DFT (PBEsol) gives neutral hydrogen in an interstitial position in AuK₅O₂Pt (space group P4/mmm, #123) (36-site supercell, all Δμ = 0 relative to the elemental phases) a formation energy of 0.00 eV. DFT (r2SCAN) predicts that Te substituting for Ag in AgBC4N4 (space group P-43m) (1 in 4) has a mean distance from the doped site to its 4 nearest neighbours of 2.689 Å and a change in volume per atom of -1.591 %. MACE-MPA-0 (machine-learned potential) predicts that SbSc₂Se (space group R3̄m, #166) has a bulk modulus of 65 GPa. DFT (r2SCAN) gives S₃SeSnZr (space group Imm2, #44) a lattice constant a of 7.405 Å, a lattice constant b of 7.516 Å and a lattice constant c of 10.65 Å.